Simulation summary

Task: estimate the transition-state theory with Eckart tunneling on PW6B95-D3(BJ)//ωB97X-D3(BJ) result for the gas-phase abstraction Rh(Me-amd)(CO)2 + H → Rh(CH3NC(CH2)NCH3)(CO)2 + H2 (Me-amd: N,N'-dimethylacetamidinate) (remark: not checked against measurements).
Answer: log10 k at 100 °C (high-pressure limit, k in cm³ molecule⁻¹ s⁻¹) -14.4, log10 k at 200 °C (high-pressure limit, k in cm³ molecule⁻¹ s⁻¹) -13.8, log10 k at 300 °C (high-pressure limit, k in cm³ molecule⁻¹ s⁻¹) -13.4 and log10 k at 400 °C (high-pressure limit, k in cm³ molecule⁻¹ s⁻¹) -13.0

Q: What does rev-vdW-DF2 on r²SCAN+rVV10 geometries give for the reaction Si-O + H2O → Si-OH + H-O of one molecule with one Si-O bond in amorphous Si40O70 cell representing SiOₓ at x = 1.75 (at one 1.64 Å bond picked for a low transition state and for a low product, with the attacked Si bonded to 3 O and 1 Si, and the leaving O to 2 Si at an angle of 139° to the bond) (remark: not checked against measurements; the glass is a bond-switching model)?
A: The pre-reaction complex (PRC) formation energy from the free gas molecule and the empty glass host is -0.33 eV.

Q: What does HSE06 on r²SCAN geometries give for (10-10) cleavage through a layer of substitutional In on Al sites in hexagonal AlN (aluminium nitride) (P63mc) (hexagonal wurtzite, indium sheet concentration 1.62 atoms per nm² or 1 for every 4 primitive 2D cells, uncharged cell, split between atomic planes spaced 1.79 Å, each surface exposing both Al and N) (remark: not checked against measurements; may depend on the slab's thickness)?
A: The change in relaxed work of separation per In atom (bulk-to-surface segregation energy, negative if embrittling) is -0.60 eV, the relative change in relaxed work of separation with respect to the pure crystal is -3.3 % and the relaxed work of separation W_sep (both surfaces combined) is 4.52 J/m².

Task: estimate the B2GP-PLYP-D3(BJ)//ωB97X-D3(BJ) result for the gas-phase dissociative electron attachment e⁻ + Hf(CF3)Cl3 → HfCl3⁻ + CF3 (remark: not checked against measurements).
Answer: 0 K thermochemical threshold energy 1.81 eV

Q: What does HSE06 give for an N vacancy with added H near the interface of pseudomorphic Al0.25Ga0.75N on GaN(0001) (1.6 Å deep in GaN, interface 1, Ga-face (0001) GaN/Al0.25Ga0.75N) (remark: one site in one model; the passivant doesn't stay bonded at the defect; not checked against measurements)?
A: The final-minus-initial energy of the passivation reaction, exchanging atoms with molecular H2, at E_F = E_v + E_g/2 of GaN is 0.13 eV.

Task: estimate the a collision-limit estimate on r²SCAN-D4//PBE0-D3(BJ) result for the gas-phase reaction BCl → B + Cl (remark: not checked against measurements).
Answer: upper-bound log10 k(p→∞) at 200 °C, with k in s⁻¹ -40.8, upper-bound log10 k(p→∞) at 300 °C, with k in s⁻¹ -30.9 and upper-bound log10 k(p→∞) at 400 °C, with k in s⁻¹ -24.0

Task: estimate the LAK on r²SCAN geometries result for silicon-doped P6₃mc ZnO with 1.39% substitution on the zinc sublattice (5.9×10²⁰ dopant atoms/cm³) (neutral dopants in a periodic supercell, undoped r2SCAN lattice parameters, without SOC) (remark: not checked against measurements).
Answer: host-core-aligned shift of the valence band maximum (VBM) with doping -0.014 eV, unfolded spectral weight of the valence band maximum 91 %, projection of the VBM state onto Si 0.0 %, doping-induced conduction band edge shift (aligned at the host cores) -0.062 eV, spectral weight retained by the conduction band edge 98 % and Si character at the bottom of the conduction band 0.5 %

Q: What does HSE06 on r²SCAN geometries give for an O atom (bonded to 1 In and 2 Ga; 3.15 Å from the defect) at an O vacancy holding one H (charge -1; as H on metal; the missing O was bonded to 3 In and 1 Ga; nearest metals In at 2.0 Å, Ga at 2.1 Å, In at 2.5 Å, In at 3.3 Å and In at 3.6 Å) in a-InGaO (In:Ga = 3:1) (remark: such values missed their lab check; a learned potential made the glass; it may ionize in a larger cell; metals trap two of the electrons, and in HSE06 such forms are almost never as stable as charge +1; includes a lasting rearrangement of the glass)?
A: The C_Q (e²qQ/h) of ¹⁷O is 6.79 MHz.

Q: What does harmonic transition-state theory on optB88-vdW//rev-vdW-DF2 give for the reaction Co(acac)* + H* → Co* + Hacac* on Si-terminated CoSi2(111) (Hacac: acetylacetone (enol), acac: acetylacetonate) (remark: the same calculation in rev-vdW-DF2 missed its lab check on barriers)?
A: The log10 of the forward rate constant in site⁻¹ s⁻¹ at 200 °C and unit coverages is 3.9, the log10 of the forward rate constant in site⁻¹ s⁻¹ at 300 °C and unit coverages is 5.8, the log10 of the forward rate constant in site⁻¹ s⁻¹ at 400 °C and unit coverages is 7.1 and the common logarithm of the rate constant of the back reaction in s⁻¹ per site, at 300 °C and unit coverages is 10.6.

Q: What does harmonic transition-state theory on RPBE//rev-vdW-DF2 give for the surface reaction CH2CCH(ads) + O(ads) → CH2CC(ads) + OH(ads) on Ir(211)?
A: The log10 of the forward rate constant in site⁻¹ s⁻¹ at 200 °C and unit coverages is -4.9, the log10 of the forward rate constant in site⁻¹ s⁻¹ at 300 °C and unit coverages is -1.8, the log10 of the forward rate constant in site⁻¹ s⁻¹ at 400 °C and unit coverages is 0.5 and the common logarithm of the rate constant of the back reaction in s⁻¹ per site, at 300 °C and unit coverages is -3.8.

Task: estimate the r²SCAN on HSE06 geometries result for Zn on Si's site in 4H-SiC (P63mc) (4H polytype, charge +1, spin 3/2, on the hexagonal site of Si, about C3v symmetry, nucleus: C with 4 Si at 1.88 to 1.90 Å, 2.95 Å from the atom with the most spin, mean of 3 alike).
Answer: Voronoi spin population of the atom 0.048 electrons

Q: What does PBEsol ΔSCF on r²SCAN+rVV10 geometries give for an F atom (bonded to P; one of 12 alike) of gaseous tetrakis(trifluorophosphine)nickel (Ni(PF3)4) (single molecule in vacuum) (remark: its lab check passed, but lacked some of these elements)?
A: The fluorine 1s ionisation energy referred to the vacuum level and calibrated against one measured line is 693.84 eV and the F 1s BE shift (reference: F attached to H in HF vapor) is -0.47 eV.

Task: estimate the PBE0-D3(BJ) result for the gas-phase reaction GaMe2(iBu) → GaHMe2 + Me2C=CH2 (remark: not checked against measurements).
Answer: enthalpy of reaction at 298 K 102.0 kJ/mol and reaction entropy at 298 K and 1 bar 155 J/(mol K)

Task: estimate the r²SCAN on r²SCAN+rVV10 geometries result for a C atom (in C5H4; bonded to H and 2 C, and to Mo of the surface; one of 2 alike) of the adsorbed product of the step C5H5* → C5H4* + H* (earlier: Cp is adsorbed alone) on bare Mo(110) (coverage 0.89 per nm²) (remark: the product may have lower forms).
Answer: Bader effective charge of carbon in the ground state -0.16 e, Bader charge on core-ionised C, counting the hole's positive charge -1.27 e and screening electrons gained by the adsorbate with the core hole (Bader count, which overstates charge transfer) 0.77

Task: estimate the r²SCAN-D4//ωB97X-D3(BJ) result for gas-phase negative ion formation via e⁻ + InCl2(NH3) → InCl(NH3) + Cl⁻ (remark: not checked against measurements).
Answer: 0 K thermochemical threshold energy -1.08 eV

Task: estimate the B2GP-PLYP-D3(BJ)//ωB97X-D3(BJ) result for the gas-phase dissociation Pd(allyl)H → Pd(allyl) + H (remark: not checked against measurements).
Answer: D_0 2.74 eV

Task: estimate the PBEsol result for the surface step with line direction [1-10] on the (110) plane of cubic Cu (copper) (Fm-3m) (unreconstructed monatomic step, vicinal (9 9 -1) surface, terrace width 16.1 Å, Cu atom with coordination number 9 (cutoff 3.03 Å)).
Answer: displacement u_⊥ from the bulk lattice site (normal to the vicinal plane, positive outwards) -0.01 Å, average bond length change relative to bulk -0.7 % and centre of the occupied d band (ε_d − E_F) -2.57 eV

Task: estimate the r²SCAN+rVV10 result for MgO in the rock-salt structure ((001) film at 0% biaxial strain, space group Fm-3m) (remark: not checked against measurements).
Answer: average Mg bond length 2.093 Å, shortest Mg bond length 2.093 Å, effective coordination number (ECoN) of Mg 6, maximum displacement d_max of Mg from its ideal site 0.00 Å and maximum displacement d_max of O from its ideal site 0.00 Å

Q: What does CCSD(T)//ωB97X-D3(BJ) give for the gas-phase dissociation GaHMe2 → GaMe2 + H (remark: not checked against measurements)?
A: The D_0 is 3.46 eV.

Task: estimate the rev-vdW-DF2 result for the reaction Ni(CH2CHCH2)(Cp)* + H* → Ni(Cp)* + CH3CHCH2* on Ni/Si-terminated NiSi(111) (remark: this method missed its lab check; the barrier may be far too high, as the path may not begin at the reactant's lowest pose; only an estimate, as no saddle converged).
Answer: activation barrier from reactants adsorbed at infinite separation 1.36 eV

Q: What does PBEsol give for polar orthorhombic ZrO2 with both Si substitution (6.25% of cation sites) and uncompensated O-site vacancies (1.56% of O sites) (σ = 0, Zr30Si2O63 SQS (one configuration), monodomain, direction 1 = longest axis, direction 3 = +P defined from the fluorite structure) (remark: not checked against measurements)?
A: The elastic constant C11 is 311 GPa, the elastic constant C22 is 351 GPa, the elastic constant C33 is 348 GPa, the elastic constant C23 is 121 GPa, the elastic constant C13 is 104 GPa and the elastic constant C12 is 122 GPa.

Task: estimate the PBEsol on r²SCAN geometries result for interstitial Cu in amorphous ZrSiO4 (averaged over the lowest-energy site in each cell) (remark: not checked against measurements; a learned potential made the glass).
Answer: ε(2+/1+) − E_v 1.03 eV

Q: What does r2SCAN give for the Vac_N-C_N complex in beta-trisilicon tetranitride (charge +2, C1 but nearly Cs symmetry, local vibrational mode: the only one, mainly a stretch of Si-C) (remark: the structure may be metastable in r2SCAN)?
A: The ω_harm is 1211 cm^-1, the harmonic frequency with ¹³C substituted for ¹²C at the defect C atom is 1178 cm^-1 and the harmonic wavenumber for ²⁸Si → ³⁰Si substitution at a site 1.68 Å from the C atom of the defect is 1203 cm^-1.

Task: estimate the ωB97M-V//PBE0-D3(BJ) result for gaseous Mo(NH2)5.
Answer: spin multiplicity of the ground state 2